compound  symmetry  case  theory  result
NiAs-type MoN  P63/mmc  -  LAK  density of states within about 0.2 eV of the Fermi level 0.434 states/eV per atom; mean Fermi velocity 7.390 10⁵ m/s
TaSTe  R3m  at the lattice parameters of ReSTe  SCAN  density of states within about 0.2 eV of the Fermi level 1.512 states/eV per atom; mean Fermi velocity 1.669 10⁵ m/s
TiSi  Cmmm  under biaxial strain of -3% in the (001) plane  GGA-PBEsol  density of states within about 0.2 eV of the Fermi level 0.507 states/eV per atom; energy relative to the unstrained cell 19.14 meV/atom; mean in-plane stress, positive in tension -7.052 GPa
SnMoS4  Cm  -3% biaxial strain in the (100) plane  PBE+D3(BJ)  density of states within about 0.2 eV of the Fermi level 0.365 states/eV per atom; energy relative to the unstrained cell 18.37 meV/atom; mean in-plane stress, positive in tension -4.998 GPa